Computed values

Q: What does optB88-vdW//rev-vdW-DF2 give for N2 adsorbed on Ru(0001) precovered with 5.9 Cl per nm² (1.02 nm² cell) (remark: the same calculation in rev-vdW-DF2 missed its lab check on clean surfaces)?
A: The ΔE$_{ads}$ (negative for stable adsorption) is -0.82 eV and the adsorption energy penalty vs. the clean surface (positive = weaker binding) is -0.09 eV.

Q: What does r2SCAN+rVV10//rev-vdW-DF2 give for MoOCl4 adsorbed on Si-terminated tetragonal MoSi2(112) precovered with 3.2 N(CH3)2 per nm² (1.24 nm² cell) (remark: the same calculation in rev-vdW-DF2 missed its lab check on clean surfaces)?
A: The ΔE$_{ads}$ (negative for stable adsorption) is -3.17 eV.